DFT results

CaRh<sub>2</sub>Al<sub>9</sub> (P6/mmm)
functional: r²SCAN
colour parameter L*: 82
color coordinate a*: -1
yellowness (b*): -3
CIELAB chroma: 3

LaRu<sub>2</sub>Zn<sub>2</sub>B (P4/mmm)
functional: r²SCAN
colour parameter L*: 74
color coordinate a*: 0.00
yellowness (b*): 1
CIELAB chroma: 1

CuSn<sub>4</sub> (I4/mmm)
functional: r²SCAN
colour parameter L*: 95
color coordinate a*: -1
yellowness (b*): 1
CIELAB chroma: 2

CuGa (C2/m)
functional: r²SCAN
colour parameter L*: 85
color coordinate a*: 2
yellowness (b*): -1
CIELAB chroma: 2

C14 HfFe2 (P63/mmc)
functional: r²SCAN
colour parameter L*: 82
color coordinate a*: -3
yellowness (b*): 4
CIELAB chroma: 5

BaSn<sub>3</sub>As<sub>3</sub> (R-3)
functional: r²SCAN+rVV10
colour parameter L*: 68
color coordinate a*: -5
yellowness (b*): -5
CIELAB chroma: 7

YCoIr (Imma)
functional: r²SCAN
colour parameter L*: 80
color coordinate a*: 1
yellowness (b*): 0.00
CIELAB chroma: 1

La3RuTl (P63/m)
functional: r²SCAN
colour parameter L*: 76
color coordinate a*: 5
yellowness (b*): 1
CIELAB chroma: 5